Task: estimate the r2SCAN with semicore states result for an In atom (bonded to 5 O at 2.06 to 2.17 Å) in a-InZnO (In:Zn = 5:1) (defect-free, quenched sample 3) (remark: such values missed their lab check, which had only other elements; a learned potential made the glass).
Answer: ¹¹⁵In quadrupolar coupling constant C_Q 266 MHz

Q: What does r2SCAN meta-GGA give for a defect pair of germanium at the gallium position and aluminum at the gallium position in GaN (charge +1, atom: Al with 4 N at 1.88 to 1.94 Å, part of the defect)?
A: The net Bader charge on Al in the ground state is 2.41 e.

Task: estimate the LAK on r2SCAN geometries result for an O atom (bonded to 1 Ga and 2 Zn; 3.00 Å from the defect) at an O vacancy with one H 2.3 Å away (charge -1; as H on metal; the missing O was bonded to 1 Ga and 3 Zn; the metals nearest to the vacant site are Zn at 1.3 Å, Ga at 1.5 Å, Zn at 2.0 Å, Zn at 2.4 Å and Zn at 3.5 Å) in a-GaZnO (Ga:Zn = 1:5) (remark: such values missed their lab check; a learned potential made the glass; metals trap two of the electrons, and in HSE06 such forms are almost never as stable as charge +1).
Answer: NQCC C_Q for ¹⁷O 3.51 MHz

Q: What does rev-vdW-DF2 give for the dissociation of SiCl2CH3* into SiClCH3* and Cl* on the Si-terminated HfSi(210) surface (lattice parameters b < c < a) (remark: not checked against measurements)?
A: The reaction energy for separately adsorbed reactants and products is -0.22 eV.

Task: estimate the PBEsol on r2SCAN geometries result for an added Ge atom in a-Ru46W28N26 (relaxed from the largest voids, mean over sites) (remark: not checked against measurements; a learned potential made the glass; an estimate, as the glass settled further at some sites).
Answer: E_sol (ref. bulk Ge) -0.22 eV

Task: estimate the r2SCAN meta-GGA result for the recoil ejection of W from the surface of tungsten (110) with 0.5 monolayer of adsorbed oxygen in threefold hollow sites, forming a (2×1) superstructure (kick along the outward normal to the W atom, which has 10 W-W and 1 W-O bonds to the surface and lies 1.20 Å below the highest atom, 1.13 nm² cell at 0 K).
Answer: mean W-W bond length between it and the surface before the kick 2.89 angstrom, length of the W-O bond anchoring it to the surface prior to recoil 2.05 angstrom, Bader charge on the kicked W atom before the kick 0.35 e, average net atomic charge (Bader) per O atom bonded to it before the recoil is applied -1.04 e and average net atomic charge (Bader) per W atom bonded to it before the recoil is applied 0.32 e

Task: estimate the binary-encounter-Bethe (BEB) theory on G0W0 levels//ωB97X-D3(BJ) result for gaseous MnBr (name: manganese monobromide) (remark: not checked against measurements).
Answer: σ_max (total electron-impact ionization) 8.58 Å² and E(σ_max) for electron-impact ionization 60 eV

Task: estimate the RPBE result for Cu diffusion along the Ir(111)/O-terminated α-quartz SiO2(0001) coincidence interface (matched at 13:4 surface cells, rotated by 13.9°, SiO2 strained by -0.4% and -0.4%) (remark: the same calculation in r2SCAN missed its lab check; an idealized interface).
Answer: Em(Cu_Ir–V_Ir) along [-101] 2.47 eV, Em(Cu_Ir–V_Ir) along [1-21] 2.47 eV, migration energy of the Cu interstitial or interstitialcy along [-101] 0.90 eV and migration energy of the Cu interstitial or interstitialcy along [1-21] 0.90 eV

Q: What does r2SCAN+rVV10 give for the reaction Ti(NMe2)3* → Ti(NMe2)2* + NMe2* (further dissociation; following Ti(NMe2)4 → Ti(NMe2)3* + NMe2*; the grafted Ti is bonded to one Ge of the surface) on uncovered Ge(100)-p(2×2) with buckled surface dimers (1.28 nm² cell) (remark: the reference surface isn't in its lowest form)?
A: The zero-point energy difference between transition state and initial state is -0.11 eV and the zero-point energy correction to the reaction energy is -0.07 eV.

Q: What does PBEsol ΔSCF on r2SCAN+rVV10 geometries give for a C atom (in C9H21O3Ti; bonded to 3 H and C; one of 6 alike) of the adsorbed product of the step O-H* + Ti(OiPr)4 → O-Ti(OiPr)3* + iPrOH on hydroxylated (001) face of monoclinic-phase ZrO2 bearing 7.5 bridging OH groups per square nanometer (coverage 0.93 per nm²) (remark: not checked against measurements; the product may have lower forms)?
A: The core-level C 1s binding-energy shift (relative to C bonded to 3 H and C in gaseous Ti(OiPr)4) is -0.50 eV.

Task: estimate the rev-vdW-DF2 result for CCCHC(CF2)O adsorbate on Al/Cu-terminated θ-phase CuAl2(101).
Answer: d(C_ads–Al_surf), shortest 2.00 angstrom, d(C_ads–Cu_surf), shortest 2.25 angstrom, d(O_ads–Al_surf), shortest 1.97 angstrom, max. C-C bond length (adsorbate) 1.46 angstrom, intra-adsorbate C–H bond length 1.10 angstrom and intra-adsorbate C–O bond length 1.40 angstrom

Q: What does r2SCAN+rVV10 give for the reaction O-H* + SiCl4 + MeNH2 → O-SiCl3* + MeNH2·HCl (first ligand exchange) on SiO2(101) (α-cristobalite, 4.9 single silanols/nm²) (1.63 nm² cell) (remark: not checked against measurements)?
A: The binding energy of both co-adsorbed molecules before reaction, negative if bound is -1.37 eV, the reaction energy after byproduct desorption, relative to the separated reactants is -0.93 eV, the reaction energy ΔE at the best site sampled, with reactants and products at infinite separation is -1.14 eV, the energy change on going from infinitely separated reactants to surface-bound products, before any desorb is -2.52 eV and the desorption energy of the gas-phase product is 1.58 eV.